Computed values

## Ca<sub>3</sub>GaN<sub>3</sub> in P2<sub>1</sub>/c, #14
r2SCAN results
modulus of elasticity in shear: 42 GPa
Young's modulus: 109 GPa

## Sr<sub>2</sub>ZnAl in Amm2, #38
r2SCAN results
modulus of elasticity in shear: 17 GPa
Young's modulus: 42 GPa

## La<sub>4</sub>Te<sub>3</sub>S in Pm-3m, #221
r2SCAN+rVV10 results
modulus of elasticity in shear: 27 GPa
Young's modulus: 72 GPa

## Sc<sub>3</sub>MgRh<sub>2</sub> in P4/mmm, #123
r2SCAN results
modulus of elasticity in shear: 40 GPa
Young's modulus: 103 GPa

## Hf<sub>3</sub>PSe<sub>3</sub> in Pm-3m, #221
r2SCAN+rVV10 results
modulus of elasticity in shear: 69 GPa
Young's modulus: 173 GPa

## CuTi<sub>2</sub>O<sub>5</sub> in C2/c, #15
r2SCAN+U results
modulus of elasticity in shear: 68 GPa
Young's modulus: 180 GPa

## Ba<sub>2</sub>IrO<sub>3</sub> in Immm, #71
r2SCAN results
modulus of elasticity in shear: 52 GPa
Young's modulus: 134 GPa

## HfZr<sub>2</sub>N<sub>4</sub> in Pnma, #62
r2SCAN results
modulus of elasticity in shear: 127 GPa
Young's modulus: 321 GPa

## Mg<sub>4</sub>ZrN<sub>4</sub> in P-1, #2
r2SCAN+rVV10 results
modulus of elasticity in shear: 57 GPa
Young's modulus: 146 GPa

## EuGd3S4 in Pmmm
r2SCAN results
modulus of elasticity in shear: 53 GPa
Young's modulus: 132 GPa

## HfTiPd<sub>6</sub> in P6<sub>3</sub>/mmc, #194
r2SCAN results
modulus of elasticity in shear: 90 GPa
Young's modulus: 234 GPa

## six-layer hexagonal BaRuO<sub>3</sub>
r2SCAN results
modulus of elasticity in shear: 62 GPa
Young's modulus: 163 GPa

## AgCuCdSnSe4 in I-4
r2SCAN+rVV10 results
modulus of elasticity in shear: 16 GPa
Young's modulus: 44 GPa

## La2ZnIrO6 in P21/c
r2SCAN results
modulus of elasticity in shear: 50 GPa
Young's modulus: 136 GPa

## Fe<sub>2</sub>Ti<sub>2</sub>O<sub>7</sub> in C2/m, #12
r2SCAN+U results
modulus of elasticity in shear: 51 GPa
Young's modulus: 138 GPa

## Rb2SrSnTe4 in I-42m
r2SCAN results
modulus of elasticity in shear: 5 GPa
Young's modulus: 13 GPa

## K<sub>2</sub>Mg<sub>2</sub>O<sub>3</sub> in P2<sub>1</sub>/c, #14
r2SCAN results
modulus of elasticity in shear: 38 GPa
Young's modulus: 97 GPa

## BiSbTe<sub>2</sub>S in R3m, #160
r2SCAN+rVV10 results
modulus of elasticity in shear: 19 GPa
Young's modulus: 48 GPa

## WTe3O12 in P-1
r2SCAN results
modulus of elasticity in shear: 114 GPa
Young's modulus: 248 GPa

## Cu3Mo2O9 in P-1
r2SCAN+U results
modulus of elasticity in shear: 26 GPa
Young's modulus: 65 GPa

## Mg2Si3O8 in C2/m
r2SCAN+rVV10 results
modulus of elasticity in shear: 88 GPa
Young's modulus: 230 GPa

## Co2Ge3O8 in Pmn21
r2SCAN results
modulus of elasticity in shear: 69 GPa
Young's modulus: 182 GPa

## ScHfTi<sub>6</sub>N<sub>8</sub> in Fm-3m, #225
r2SCAN results
modulus of elasticity in shear: 190 GPa
Young's modulus: 463 GPa

## Y<sub>5</sub>Sn<sub>4</sub> in Cmce, #64
r2SCAN results
modulus of elasticity in shear: 28 GPa
Young's modulus: 73 GPa

## HfTe<sub>5</sub> in Cmcm, #63
r2SCAN+D4 results
modulus of elasticity in shear: 12 GPa
Young's modulus: 30 GPa

## BiO<sub>2</sub> in C2/c, #15
r2SCAN results
modulus of elasticity in shear: 46 GPa
Young's modulus: 115 GPa

## ZrMoN<sub>2</sub> in Pnma, #62
r2SCAN+rVV10 results
modulus of elasticity in shear: 165 GPa
Young's modulus: 418 GPa

## Mn<sub>2</sub>CrO<sub>6</sub> in P-31m, #162
r2SCAN results
modulus of elasticity in shear: 147 GPa
Young's modulus: 366 GPa

## Nb<sub>2</sub>CdC in P6<sub>3</sub>/mmc, #194
r2SCAN results
modulus of elasticity in shear: 89 GPa
Young's modulus: 225 GPa

## In<sub>5</sub>Bi<sub>3</sub> in I4/mcm, #140, spin polarization neglected
r2SCAN+rVV10 results
modulus of elasticity in shear: 7.7 GPa
Young's modulus: 21.9 GPa

## Ir<sub>2</sub>SnSb in Pmc2<sub>1</sub>, #26
r2SCAN+rVV10 results
modulus of elasticity in shear: 68 GPa
Young's modulus: 177 GPa

## Cu<sub>2</sub>HgGeTe<sub>2</sub>Se<sub>2</sub> in C2, #5
r2SCAN+rVV10 results
modulus of elasticity in shear: 23 GPa
Young's modulus: 61 GPa